{"compound": "monoclinic Mn₈Ca₅Sr₃O₂₃", "space_group": "Pm, no. 6", "method": "r2SCAN+U", "mean Bader charge (Sr) [e]": 1.61, "mean Bader charge (Ca) [e]": 1.61, "mean Bader charge (Mn) [e]": 1.94, "mean Bader charge (O) [e]": -1.24}
{"compound": "monoclinic CdBiS₂Br", "space_group": "C2/m, no. 12", "method": "r2SCAN", "mean Bader charge (Bi) [e]": 1.37, "mean Bader charge (Cd) [e]": 1.05, "mean Bader charge (S) [e]": -0.90, "mean Bader charge (Br) [e]": -0.62}
{"compound": "tetragonal ordered Ba₀.₈Sr₀.₂F₂", "space_group": "I4/m, no. 87", "method": "r2SCAN", "mean Bader charge (Ba) [e]": 1.71, "mean Bader charge (Sr) [e]": 1.73, "mean Bader charge (F) [e]": -0.86}
{"compound": "orthorhombic Mn₂YCP", "space_group": "Cmcm, no. 63", "method": "r2SCAN", "mean Bader charge (Y) [e]": 1.85, "mean Bader charge (Mn) [e]": 0.64, "mean Bader charge (C) [e]": -1.71, "mean Bader charge (P) [e]": -1.43}
{"compound": "SrBi2Ta2O9", "space_group": "Cmc21", "method": "r2SCAN+rVV10", "mean Bader charge (Sr) [e]": 1.62, "mean Bader charge (Bi) [e]": 1.86, "mean Bader charge (Ta) [e]": 3.06, "mean Bader charge (O) [e]": -1.27}
{"compound": "orthorhombic Li₂SiO₃", "space_group": "Cmc2₁, no. 36", "method": "r2SCAN", "mean Bader charge (Li) [e]": 0.90, "mean Bader charge (Si) [e]": 3.31, "mean Bader charge (O) [e]": -1.70}
{"compound": "orthorhombic AlIr₄Ti₃", "space_group": "Pmma, no. 51", "method": "r2SCAN", "mean Bader charge (Ti) [e]": 1.57, "mean Bader charge (Ir) [e]": -1.69, "mean Bader charge (Al) [e]": 2.06}
{"compound": "monoclinic LaBSe₃", "space_group": "P2₁/c, no. 14", "method": "r2SCAN", "mean Bader charge (La) [e]": 1.87, "mean Bader charge (B) [e]": 0.64, "mean Bader charge (Se) [e]": -0.84}
{"compound": "rhombohedral Na₂KAsBr₆", "space_group": "R3, no. 146", "method": "r2SCAN+rVV10", "mean Bader charge (K) [e]": 0.84, "mean Bader charge (Na) [e]": 0.87, "mean Bader charge (As) [e]": 1.09, "mean Bader charge (Br) [e]": -0.61}
{"compound": "GdPd3", "space_group": "Pm-3m", "method": "r2SCAN", "mean Bader charge (Gd) [e]": 1.57, "mean Bader charge (Pd) [e]": -0.52}
{"compound": "triclinic C₁₆H₁₂F₁₆I₂N₂", "space_group": "P1̄, no. 2", "method": "r2SCAN+rVV10", "mean Bader charge (C) [e]": 0.77, "mean Bader charge (H) [e]": 0.04, "mean Bader charge (N) [e]": -1.34, "mean Bader charge (I) [e]": 0.22, "mean Bader charge (F) [e]": -0.66}
{"compound": "tetragonal Pd₅Fe₄V", "space_group": "P4/mmm, no. 123", "method": "r2SCAN", "mean Bader charge (V) [e]": 0.98, "mean Bader charge (Fe) [e]": 0.56, "mean Bader charge (Pd) [e]": -0.64}